Calculated properties

(Ta, O)-codoped MoSe2 (10^20.6 and 10^16.3 cm⁻³, respectively) grown at 1100 °C with anion share 0 under a hydrogen partial pressure of 10^−4 bar and post-annealed at 675 °C / r2SCAN / log₁₀ of the free-hole density n_h in cm⁻³ 20.60 / log10 dopant solubility [cm^-3] 20.98 / supersaturation (μ − μ_sat) -0.259 eV
crystal of ZnTe grown at anion share 0.5 and a temperature of 1000 °C, with arsenic doping of 10^19.25 per cm³ / HSE (33% exchange) with PBEsol spin-orbit shift / acceptor ionisation energy 0.0481 eV
CuCr2O7 (P-1, #2) / r2SCAN+U / mean atomic volume 15.4 A^3/atom
HgTe (P3221, #154) / HSE06 hybrid DFT / calculated E_g 1.05 eV [lab value: HgTe (zincblende, F-43m): band gap 0.0 eV (298 K, zero-gap, direct)]
germanium containing 10^19.92 gallium atoms per cm³ and grown at 700 °C / r2SCAN (remark: in holes, at the solubility limit) / base-10 logarithm of the doping limit per cm³ 20.82
Ni12Sn3Te2 (I4mm, #107), wavelength: 633, thickness: 10 / r2SCAN meta-GGA / colour coordinate b* 15 / chroma C* 15 / α_sol (flat surface) 36 % / visible light transmission (VLT) at 10 nm film thickness 31 % / width of the energy window where the principal components of Re ε differ in sign 0.00 eV / reflectivity difference ΔR between polarisations at λ = 633 nm 1 points
LaPd2Si2 (I4/mmm, #139) / r2SCAN meta-GGA / heat of formation -0.96 eV/atom
Ti5CuSb2 (I4/mcm, #140), (321) face / r2SCAN meta-GGA / work function φ 4.10 eV